The hafnium-hafnium pair (Hf_Al–Hf_Al) in wurtzite aluminium nitride (#186) (charge -1, spin 1/2, about Cs symmetry, nucleus: N with 2 Al at 1.77 to 1.83 Å and 2 Hf at 2.09 Å, 2.09 Å from the atom with the most spin) was studied in DD-PBE0 on HSE06 geometries, where its ¹⁴N Fermi contact hyperfine constant equals 1.26 MHz, its nitrogen-14 anisotropic hyperfine parameter (A∥ − a)/2 equals 1.96 MHz and its integrated spin magnetization in the atom's Voronoi volume equals 0.055 electrons.
Within rev-vdW-DF2, an ordered monolayer of the amine C6H7N (R-NH2 → RNH2*, R = phenyl) on bare CoSi2(111), ending in a Si-Co-Si trilayer (3.28 molecules per nm², 2 per cell) (remark: not every molecule is bonded to the surface) is found to have an average number of bonds to the surface of 0.5 per molecule and a N(molecule)–Si(surface) bond length of 2.02 angstrom.
a cluster of 4 Au atoms on the bare RuO2(110) surface (unreacted with the surface) was studied in DFT-PBEsol (remark: the same calculation in r2SCAN+rVV10 missed its lab check; the slab's magnetism may be an artefact), where its heaped or upright minus flat-lying energy difference equals 0.28 eV.
Within r2SCAN + transition-state theory with a kT/h prefactor, a regular Ga–O bond near the Al2SiO5/GaN(0001) interface (0.1 Å into the amorphous Al2SiO5 from interface 1, the Ga face, (0001), of GaN against Al2SiO5, total charge 0, reaction: Ga-O + H2 → Ga-H + H-O) (remark: one path at one site in one model; the products have a lower arrangement; not checked against measurements) is found to have a log10 kr (s⁻¹, ZPE-corrected, T = 125 °C) of 10.5 and a log10 kr (s⁻¹, ZPE-corrected, T = 400 °C) of 11.7.
Cleavage on the (100) plane of ZnTe (F-43m) (with a stepped cut in a cell of 6.12 × 6.12 Å) was studied in DFT-r2SCAN (remark: not checked against measurements; the clean faces are a reconstruction, which may need heat to form; may depend on the slab's thickness), where its ideal work of separation to form two relaxed surfaces in the most favorable configuration found with r2SCAN equals 0.912 J m⁻².
Within harmonic transition-state theory on optB88-vdW//rev-vdW-DF2, the reaction Ru(CH2CHCHCH2)(PhEt)* → Ru(CH2CHCHCH)(PhEt)* + H* on Ru(10-15) precovered with 5.9 O per nm² (1.69 nm² cell, PhEt: ethylbenzene) (remark: the same calculation in rev-vdW-DF2 missed its lab check on clean surfaces' barriers; the layer rearranges into a higher form than its reference, and a lower one may exist; the search may have missed a lower arrangement of the layer; may be too fast, as any rise to the separated fragments isn't counted) is found to have a log10(kf/s⁻¹) at 200 °C of 6.8, a log10(kf/s⁻¹) at 300 °C of 7.9, a log10(kf/s⁻¹) at 400 °C of 8.6 and a log10 of the unblocked reaction probability per gas-surface encounter at 300 °C (no blocking by the layer) of 0.0.
The band of the Si-O stretch of OH bonded to Si (mixed with the bend of OH bonded to Si; motion of the slab's own bonds; 6 modes per cell) at the reacting site before the step O-H* + SiMe2(NMe2)2 → O-SiMe2(NMe2)* + HNMe2 on α-cristobalite SiO2(101) with a single-silanol density of 4.9 nm⁻² (1.6 nm² cell) was studied in DFT-PBEsol (remark: such values missed their lab check in r2SCAN+rVV10), where its intensity-weighted ⟨ν̃_harm⟩ equals 906 cm^-1.
Within r2SCAN on HSE06 geometries, the chlorine-beryllium pair (Cl_O–Be_Ga) in beta-gallia (#12) (charge +1, spin 1/2, on the Ga site with 4 O at a mean 1.84 Å and the O site with 3 Ga at a mean 1.91 Å, about C1 symmetry, nucleus: Ga with 4 O at 1.81 to 1.89 Å, 3.16 Å from the atom with the most spin) (remark: the isotropic part lacks core polarization; in a test radical the isotropic part was over 25% off the all-electron value) is found to have a gallium-69 contact hyperfine constant of -39.4 MHz and an axial hyperfine coupling constant b of ⁶⁹Ga (with A∥ = a + 2b) of 0.82 MHz.
Within HSE06-D3(BJ)//r2SCAN+rVV10 with a CCSD(T) cluster correction, the etch step (*N)Si(OH)3 + H2O(g) → *NH + Si(OH)4(g) (H2O breaking the last Si-N back bond, with a neighbouring group of the surface as the proton's relay; once the site has reacted with 2 H2O) on (0001)-oriented β-Si3N4 covered by OH and NH species at respective areal densities of 6.0 and 6.0 per nm² (1.50 nm² cell) (remark: not checked against measurements; the reference surface relaxed to a lower form; the surface is metastable, as it has a lower form) is found to have an energy of adsorption before reaction (negative = favourable) of -0.59 eV, an overall reaction energy (isolated reactants to isolated products) of 0.33 eV and a ΔE (separated reactants → adsorbed products) of -0.70 eV.
Within r2SCAN+rVV10, the etch step *OH + *OH → *O + H2O(g) (H2O forming from OH and a neighbouring OH; once the site has reacted with 2 HF) on hexagonal La2O3(0001) with no adsorbates (1.20 nm² cell) (remark: other bonds change too) is found to have a vacuum-referenced energy of the slab's highest occupied state after reaction and desorption of any volatile product of -5.74 eV, a slab LUMO energy vs. vacuum after reaction, with any gas-phase product removed of -1.40 eV and a Δμ per cell along the outward normal (final minus initial surface, any gaseous product removed) of -0.06 e Å.
the gas-phase reaction Mo(OMe)4 → MoH(OMe)3 + HCHO was studied in transition-state theory on r2SCAN-D4//PBE0-D3(BJ) (remark: not checked against measurements; the saddle lies below the separated products; a ground state's spin is unsure; the products need a change of spin), where its lg(k∞/s⁻¹) at T = 200 °C equals 3.0.
Within RPBE on r2SCAN+rVV10 geometries, ferroelectric orthorhombic (Pca2_1) Hf0.5Zr0.5O2(111) sandwiched between short-circuited Ir(111) electrodes (6 cation planes thick, ordered alloy, fcc Ir strained to fit the film, abrupt single-domain model, polarization counted from cubic fluorite, with 1/2 O removed and 1/2 N added for each outermost cation at its top interface) (remark: not checked against measurements; such voltages were far off in lab checks, mostly with the wrong sign) is found to have a built-in bias Vbi (TE minus BE electron barrier, D = 0) of -0.30 V.
the aqueous oxidation of the Si-Si bond of SiH-Si under the dimer of a nine-atom cage cut from Si(100) and capped with H (a cluster model of silicon) by peracetic acid (3 further explicit waters, etchant at 1 mol/L, multistep oxidation) was studied in LC-ωPBE-D3(BJ)/SMD//B3LYP-D4 (remark: this method missed its lab check), where its ΔGRC relative to isolated reactants (T = 25 °C) equals 18.2 kJ/mol, its ΔG(INT) vs. separated reactants (bond intact, 25 °C) equals 90.6 kJ/mol, its ΔG‡ of TS2 measured from the separated reactants at 25 °C (Si–O formation with Si–Si and O–O scission) equals 128.9 kJ/mol and its G_rel of the product complex (25 °C, reference: infinitely separated reactants) equals -450.0 kJ/mol.
Rhenium diffusion via vacancies in Ni2Al3 (#164) (on Al's site, paired with a vacancy of Al) was studied in RPBE on r2SCAN geometries (remark: not checked against measurements; activation energies built on it missed their lab check), where its in-plane migration barrier, (001) plane equals 1.33 eV, its upper bound on the migration barrier for three-dimensional diffusion equals 1.60 eV and its energy of the highest solute–vacancy exchange transition state above the lowest-energy solute–vacancy pair equals 1.33 eV.
Within B3LYP-D4/C-PCM, TS1 of Si-N scission by HF(aq) (silicon nitride modeled as the cluster Si(OH)3-NHSiH3) (no further explicit waters, etchant at 1 mol/L, associative path; at this point: Si-F forms and H transfer) is found to have an interatomic distance r(Si-N) for the bond to the departing group of 1.837 angstrom, a modulus of the imaginary frequency ωi of 151 cm^-1, a Si···F distance for the bond being formed of 2.435 angstrom and an entering group–reaction centre–leaving group angle of 72 deg.
The reaction N (adatom) + Si (top layer) → N (top layer) + Si (adatom) (an adatom's exchange into the top layer) on clean Si0.5Ge0.5(001)-(2×1) surface of a layer commensurate with the silicon lattice (−2.0% in-plane strain) (2.36 nm² cell) was studied in HSE06-D3(BJ)//r2SCAN+rVV10 (remark: not checked against measurements; a bare dimer is flat rather than buckled in some state; one random arrangement of the alloy), where its reaction energy (negative = exothermic) equals 0.72 eV.